{"compound": "O vacancy with added H near the interface of SiO2 on the polar faces of 4H-SiC (model 3)", "system": "0.8 Å into the amorphous SiO2 from interface 1, the Si face (0001) of 4H-SiC against SiO2", "method": "DFT (r2SCAN)", "remark": "one site in one model; not checked against measurements", "binding energy (positive if bound) relative to interstitial H 5.0 Å into the amorphous SiO2 (Fermi level at the VBM of 4H-SiC) [eV]": 0.68, "binding energy (positive if bound) relative to interstitial H 5.0 Å into the amorphous SiO2 (Fermi level at mid-gap of 4H-SiC) [eV]": 0.68}